When Pb3TaTi2O9 (P-3m1) is calculated with PBEsol+U, the mean density of states in a window of roughly ±0.4 eV centred on EF is 0.283 states/eV per atom.

When orthorhombic CuGe2P3 (Imm2) is calculated with HSE06 (remark: doubtful), the calculated energy gap is 0.4 eV. Measurements on CuGe2P3 (phase not stated) find a band gap of 0.9 eV (298 K).

When cubic Al12Mo (Im-3) is calculated with PET-OMat-S (machine-learned potential), the formation energy per atom is -0.1 eV per atom.

We ran PBEsol on monoclinic BiPd8Sn2 (C2/m) (+0.8% uniaxial strain along [100]) and found that its volume per atom is 17 A^3/atom.